r2SCAN predicts that orthorhombic ordered W0.5Mo0.5O3 [Cmmm, no. 65] has a cell volume per atom of 15.0 Å3/atom.